Formula; Space group; System; Method; Remark; Result
Ca4Cu; P-1; Ag substituting for Cu, 1 in 6; hybrid DFT (HSE06); -; mean density of states in a window of roughly ±0.4 eV centred on EF 0.746 states/eV per atom
Fe2Ni5; C2/c; (100) surface, 10.9 Å film; hybrid DFT (HSE06); -; electron work function 4.06 eV
Ta2SnO6; C2/c; Fe-for-Ta substitution (Fe_Ta), 1 in 8; DFT-PBEsol; -; total magnetization of the cell 3 μ_B
AuAlS2; P2/c; (110)-oriented surface, 6.3 Å film; r2SCAN+D4; -; VBM depth below vacuum 6.75 eV
HfTi3N4; C2/m; W substituting for Ti (site 2 of 3), 1 in 18; HSE12; -; mean density of states in a window of roughly ±0.4 eV centred on EF 0.290 states/eV per atom
K2NiF6; Fm-3m; (110)-oriented surface, 8.6 Å film; hybrid DFT (HSE06); -; calculated energy gap 4.43 eV
LaPd4In2; I4/mmm; -; hybrid DFT (HSE06); doubtful: it includes the strain energy of another functional's geometry; E_form -0.90 eV per atom
Ti4CoPd; P4/mmm; -; DFT-PBEsol; -; V/N 14.7 Å³ per atom
Na2YInI6; R3; neutral In-on-Na antisite defect (In_Na) (site 1 of 2), 30-atom cell; HSE03; -; "calculated largest eigenvalue gap in the neighborhood of the Fermi level 2.711 eV; calculated HOMO-LUMO energy gap ΔEHL 2.711 eV"
Pt3ZnSb2; Cmcm; -; DFT (r2SCAN); -; Debye temperature from elastic wave velocities 229.6 K
WRu2Zn; Fm-3m; neutral Zn-on-W antisite, 32-atom cell, from the pure elements; vdW-DF3-opt1; doubtful: it includes the strain energy of another functional's geometry; formation energy E_f 0.70 eV
MoPt2-type WPt2; -; (010)-oriented surface, 5.9 Å film; DFT-PBEsol; -; γ_surf 3.38 J m⁻²